{"formula": "rhombohedral nickel(II) oxide", "sg": "R3̄m", "xc": "rev-vdW-DF2", "remark": "open d shells are described poorly without a U; only collinear orders in a small cell were searched", "total magnetic moment per formula unit [Bohr magnetons]": 0.00, "maximum local moment m_max [Bohr magnetons]": 1.31, "experiment": "ordered moment 2 μB (rhombohedral, for Ni, neutron diffraction)"}
{"formula": "bare Cu(111)", "case": "I atom (bonded to C, and to 2 Cu of the surface) of intact adsorbed CH3I, coverage 1.14 per nm²", "xc": "r²SCAN ΔSCF on r²SCAN+rVV10 geometries", "remark": "not checked against measurements", "I 3d5/2 BE shift (after adding the work function of the surface without adsorbates, reference: I attached to C in CH₃I vapor) [eV]": -1.27, "initial-state I 3d5/2 chemical shift referenced to C-bonded I in the free CH₃I molecule, after adding the surface's pre-adsorption work function [eV]": 2.11, "core-hole screening part of the I 3d5/2 CLS relative to I bonded to C in an isolated CH₃I molecule, with the pre-adsorption surface work function added to the binding energy [eV]": -3.38}
{"formula": "splitting of CH₂C(C)CH₂* into CH₂CC* and CH₂* on the Al₃Ta(110) surface with aluminum as the outermost layer", "xc": "optB88-vdW//rev-vdW-DF2", "remark": "the same calculation in rev-vdW-DF2 missed its lab check", "forward activation barrier from the adsorbed reactant [eV]": 1.48}
{"formula": "gaseous Mo(cod)(CO)4", "case": "name: tetracarbonyl(1,5-cyclooctadiene)molybdenum", "xc": "binary-encounter-Bethe (BEB) theory on Hartree-Fock orbitals with an ωB97M-V threshold", "remark": "not checked against measurements; Hartree-Fock's electronic state may differ from DFT's", "maximum total electron-impact ionization cross section [Å²]": 33.8, "position of the maximum in the electron ionisation cross-section [eV]": 82}
{"formula": "bare bixbyite In2O3(111)", "case": "reaction In* + 3 HCl(g) + 2 NH3(g) → In vacancy holding 3 H + InCl3(NH3)2(g) at a top In atom (originally bonded to 5 O), 1.78 nm² cell", "xc": "r²SCAN+rVV10", "remark": "not checked against measurements", "overall reaction energy per removed atom [eV]": -3.65}
{"formula": "diffusion of the Al self-interstitial along the coincidence interface of RuAl(110) with Ti-terminated TiN(111)", "case": "13:21 heterointerface supercell, azimuthal angle 11.3°, misfit strain of 1.7% and -1.2% accommodated in TiN", "xc": "DFT-r2SCAN", "remark": "this method missed its lab check; an idealized interface; the defect's lowest form includes an antisite, and might come apart; may depend on the cell's width", "migration energy along [001] [eV]": 1.15, "migration energy along [11̄0] [eV]": 1.15}
{"formula": "OH⁻ attack on a Si(OSiH₃)₂Cl-OSiH₃ cluster representing SiO₂ with Si–O bond rupture in aqueous medium", "case": "microsolvated by 3 extra waters, 1 mol/L etchant, associative route", "xc": "ωB97M-V/SMD//B3LYP-D4", "remark": "this method missed its lab check", "gas-phase electronic contribution to the activation free energy at 25 °C [kJ/mol]": -72.0, "continuum solvation contribution to the Gibbs energy of activation at 25 °C [kJ/mol]": 56.5, "zero-point correction to the Gibbs free energy barrier at 25 °C [kJ/mol]": 11.2, "thermal enthalpy contribution to the Gibbs free energy of activation at 25 °C [kJ/mol]": -4.3, "contribution of the entropy of activation to ΔG‡ at 25 °C (−TΔS‡) [kJ/mol]": 68.2}
{"formula": "borophosphosilicate glass (Si₂₈B₆P₄O₇₅, B:P:Si = 3:2:14)", "case": "reaction B-O + H2 → B-H + H-O of one molecule with one B-O bond, at one 1.36 Å bond picked for a low product, with the attacked B bonded to 3 O, and the leaving O to 1 B and 1 Si at an angle of 149° to the bond, at the transition state", "xc": "r²SCAN+rVV10", "remark": "the glass is a bond-switching model", "imaginary vibrational frequency with the remaining glass atoms frozen [cm⁻¹]": 1287, "d(B–O) between the attacked and leaving atoms [Å]": 1.60, "B(attacked)–H(attacking, from the molecule) distance [Å]": 1.37, "distance between the attacking H of the molecule and the transferred H [Å]": 1.06, "distance of the transferred hydrogen atom from the leaving oxygen atom [Å]": 1.21}